First-principles data

Calculations on the IrAsTe (100) surface [Pmn21] (film thickness 5.9 Å) with HSE06 hybrid DFT (remark: doubtful: it includes the strain energy of another functional's geometry) yield a surface energy γ of 1.49 J m-2.